Simulation summary

compound	system	method	remark	result
AlN(10-10) with one NH2 adsorbed at each top-layer Al site and one H at each top-layer N site	C atom (in C2H5Al; bonded to 2 H, C and Al) of the adsorbed product of the step N-H* + N-AlEt2* → (N)2AlEt* + C2H6 (earlier: AlEt3 monomer binds at N-H and loses Et as C2H6), 1.08 nm⁻² coverage	PBEsol ΔSCF on r2SCAN+rVV10 geometries	its lab check passed, but had no case like this; the product may have lower forms	C 1s BE (vs. E_vac of the adsorbate-free surface, one-point calibration to experiment) 288.01 eV
aminated monoclinic HfO2(001) (bridging NH2: 3.8 nm⁻², bridging OH: 3.8 nm⁻²)	C atom (bonded to 2 O and C, and to N of the surface) of intact adsorbed acetic acid, 0.95 nm⁻² coverage	HSE06 ΔSCF on r2SCAN+rVV10 geometries	its lab check passed, but had no case like this; the surface is metastable, as it has a lower form; at best metastable, as a reacted form is lower; a bond of the surface opens	C 1s BE (vs. E_vac of the adsorbate-free surface, one-point calibration to experiment) 293.72 eV
CH3-functionalized a-SiO2 with 4.1 Si-CH3 sites per nm²	C atom (in C5H10O2; bonded to 4 C) of reacted tBuCOOH (turned into C6H13O2 (with CH3 from the slab, on Si)), 0.69 nm⁻² coverage	PBEsol ΔSCF on r2SCAN+rVV10 geometries	its lab check passed, but had no case like this; one small patch, and a learned potential made the glass; other products may be lower	C 1s BE (vs. E_vac of the adsorbate-free surface, one-point calibration to experiment) 290.06 eV
Si(110), with one H on each top Si atom	C atom (in C5H9O2; bonded to H and 2 C) of reacted acetylacetone (enol) (turned into C5H9O2 (with H from the slab, on Si)), coverage 0.80 per nm²	r2SCAN ΔSCF on r2SCAN+rVV10 geometries	other products may be lower	C 1s BE (vs. E_vac of the adsorbate-free surface, one-point calibration to experiment) 288.69 eV
bare Rh(111)	C atom (in CH3; bonded to 3 H, and to 3 Rh of the surface) of reacted ZnMe2 (split into CH3Zn (on Rh) and CH3 (on Rh)), coverage 1.01 per nm²	RPBE ΔSCF on r2SCAN+rVV10 geometries	its lab check passed, but had no case like this; other products may be lower	C 1s BE (vs. EF, one-point calibration to experiment) 284.10 eV
half-monolayer (2×1) phase of O in triply coordinated sites on Mo(110)	C atom (bonded to 3 H and C; one of 4 alike) of intact adsorbed SiH3(NiPr2), 0.89 nm⁻² coverage	PBEsol ΔSCF on r2SCAN+rVV10 geometries	its lab check passed, but had no case like this; at best metastable, as a reacted form is lower; the hole is probably overscreened in this small cell	C 1s BE (vs. EF, one-point calibration to experiment) 284.52 eV
pristine ruthenium (0001) substrate	C atom (in C10H10ClHf; bonded to H, 2 C and Hf; one of 8 alike) of reacted HfCp2Cl2 (split into C10H10ClHf (on Ru) and Cl (on Ru)), 0.99 nm⁻² coverage	PBEsol ΔSCF on r2SCAN+rVV10 geometries	its lab check passed, but had no case like this; other products may be lower; a charge-transfer final state, so the main line may lie higher	C 1s BE (vs. EF, one-point calibration to experiment) 284.80 eV
hydroxylated monoclinic ZrO2(-111), with 4.5 bridging OH per nm²	C atom (in C3H9Si; bonded to 3 H and Si; one of 3 alike) of the adsorbed product of the step O-H* + SiMe3(NMe2) → O-SiMe3* + HNMe2, coverage 0.75 per nm²	r2SCAN ΔSCF on r2SCAN+rVV10 geometries	its lab check passed, but had no case like this; the product may have lower forms	C 1s BE (vs. E_vac of the adsorbate-free surface, one-point calibration to experiment) 288.91 eV
Si0.5Ge0.5(100)-(2×1), with one H on each dimer atom	C atom (in C7H7O; bonded to 3 C) of reacted benzaldehyde (turned into C7H7O (with H from the slab, on Si)), coverage 0.82 per nm²	PBEsol ΔSCF on r2SCAN+rVV10 geometries	its lab check passed, but had no case like this; one random arrangement of the alloy; other products may be lower	C 1s BE (vs. E_vac of the adsorbate-free surface, one-point calibration to experiment) 289.46 eV
hydroxylated α-Al2O3(0001) (15.3 bridging OH/nm²)	C atom (bonded to 3 H and Ga) of intact adsorbed GaMe, 0.73 nm⁻² coverage	PBEsol ΔSCF on r2SCAN+rVV10 geometries	its lab check passed, but had no case like this	C 1s BE (vs. E_vac of the adsorbate-free surface, one-point calibration to experiment) 287.85 eV
gaseous bis(ethylcyclopentadienyl)ruthenium (Ru(EtCp)2)	C atom (bonded to 3 C and Ru; one of 2 alike), molecule in vacuo	RPBE ΔSCF on r2SCAN+rVV10 geometries	its lab check passed, but lacked some of these elements	C 1s ionization potential (IP, relative to vacuum, aligned to one experimental line) 289.88 eV; C 1s CLS relative to C coordinated to 4 H in an isolated CH4 molecule -0.96 eV
adsorbate-free CoSi2(111) cut to expose an intact Si-Co-Si sandwich layer	C atom (bonded to 2 H and 2 C; one of 2 alike) of intact adsorbed BuSH, 0.91 nm⁻² coverage	PBEsol ΔSCF on r2SCAN+rVV10 geometries	its lab check passed, but had no case like this; the hole is probably overscreened in this small cell	C 1s BE (vs. EF, one-point calibration to experiment) 284.81 eV
bare RuAl(110)	C atom (bonded to 2 H and 2 C) of intact adsorbed (2,4-dimethylpentadienyl)(ethylcyclopentadienyl)ruthenium, coverage 1.00 per nm²	PBEsol ΔSCF on r2SCAN+rVV10 geometries	its lab check passed, but had no case like this; partly dissociated, with a bond stretched by over 18%	C 1s BE (vs. EF, one-point calibration to experiment) 284.87 eV
pristine aluminum (111) substrate	C atom (in C8H10O2Ru; bonded to 3 H and C; one of 2 alike) of the adsorbed product of the step Ru(dmbd)(CO)3 → Ru(dmbd)(CO)2* + CO* (dmbd = 2,3-dimethylbutadiene), 0.91 nm⁻² coverage	RPBE ΔSCF on r2SCAN+rVV10 geometries	its lab check passed, but had no case like this; the product may have lower forms	C 1s BE (vs. EF, one-point calibration to experiment) 285.12 eV